With r2SCAN, we obtain for a neutral N vacancy in BaHfN2 (P4/nmm) (site 2c at 0.25 0.25 0.68, N-rich) a ΔE<sub>f</sub> without atomic relaxation of 4.03 eV. With HSE06, we obtain for a silicon-on-hafnium substitution paired with an indium-on-hafnium substitution (Si<sub>Hf</sub>–In<sub>Hf</sub>) in m-HfO<sub>2</sub> (remark: some electrons of In_Hf–Si_Hf(-2) may be the host's own; some electrons of In_Hf–Si_Hf(-3) may be the host's own) a (3-/2-) defect level above the top of the valence band of 5.29 eV and a (3-/2-) defect level below the bottom of the conduction band of 0.40 eV. With r2SCAN+rVV10 with HSE06 band edges, we obtain for a vanadium-on-scandium substitution in ScI<sub>3</sub> (#148) a number of unpaired electrons in the +1 charge state of 1, a number of unpaired electrons in the 0 charge state of 2 and a number of unpaired electrons in the -1 charge state of 3. With HSE06, we obtain for Ca3Cu2O4Br2 (I4/mmm) a calculated monolayer energy gap of 2.73 eV. Calculations on CuInSnSe<sub>4</sub>(1 0 1) (#82) (terminated by a half layer of Se over Cu and, on the other side, terminated by a half layer of Se over Se and In) with r2SCAN+rVV10 yield an average surface formation energy of 0.65 J m-2 and a mean direction-averaged surface stress (tensile positive) of 0.3 N/m. Calculations on a gallium-on-cadmium antisite defect (Ga<sub>Cd</sub>) in CdGaAsS (#160) (optimal growth conditions for forming the defect) with r2SCAN with HSE06 band edges yield a formation energy in the +1 charge state with the Fermi level at the valence band maximum of -0.69 eV and a formation energy in the 0 charge state with the Fermi level at the valence band maximum of 0.69 eV. Calculations on an aluminum-on-magnesium substitution (Al<sub>Mg</sub>) in MgSc<sub>2</sub>S<sub>4</sub> (#227) with r2SCAN with HSE06 band edges yield a (0/+) defect level above the top of the valence band of 2.59 eV and a (0/+) defect level below the bottom of the conduction band of 0.04 eV. With r2SCAN with HSE06 band edges, we obtain for an oxygen-on-phosphorus substitution (O<sub>P</sub>) in Be<sub>2</sub>Si<sub>2</sub>AsP<sub>3</sub> (#5) (2b (0 0.23 0.5), allowed μ<sub>i</sub> giving the lowest defect E<sub>form</sub>) a formation energy in the +1 charge state with the Fermi level at the valence band maximum of 2.20 eV, a formation energy in the 0 charge state with the Fermi level at the valence band maximum of 3.31 eV and a formation energy in the -1 charge state with the Fermi level at the valence band maximum of 4.68 eV. With r2SCAN+rVV10, we obtain for BiF<sub>3</sub> (#44) an enthalpy of formation of -2.62 eV/atom. Measurements on BiF3 (phase not stated) find a formation enthalpy of -887 kJ/mol (298 K). Calculations on a tin-on-arsenic substitution (Sn<sub>As</sub>) in InAsSe<sub>3</sub> (#12) with HSE06 (remark: further charges may be stable) yield a (-/+) defect level above the top of the valence band of 0.55 eV and a (-/+) defect level below the bottom of the conduction band of 0.32 eV. Calculations on Mg on Al's site next to Zr on Al's site in alpha-Al2O3 (R-3c) with HSE06 yield an E<sub>bind</sub> (positive = bound) for Mg<sub>Al</sub>[0] + Zr<sub>Al</sub>[+] → (Mg<sub>Al</sub>–Zr<sub>Al</sub>)[+] of 0.26 eV, an E<sub>bind</sub> (positive = bound) for Mg<sub>Al</sub>[-] + Zr<sub>Al</sub>[+] → (Mg<sub>Al</sub>–Zr<sub>Al</sub>)[0] of 0.57 eV, an E<sub>bind</sub> (positive = bound) for Mg<sub>Al</sub>[-] + Zr<sub>Al</sub>[0] → (Mg<sub>Al</sub>–Zr<sub>Al</sub>)[-] of 0.14 eV and an E<sub>bind</sub> (positive = bound) for Mg<sub>Al</sub>[-] + Zr<sub>Al</sub>[-] → (Mg<sub>Al</sub>–Zr<sub>Al</sub>)[2-] of -0.41 eV. With r2SCAN, we obtain for the (111) surface of B2 ScCd (Pm-3m) (ending in half a plane of Cd over Sc) a change in distance of the outermost Cd atoms from the slab midplane on relaxation of -0.27 Å.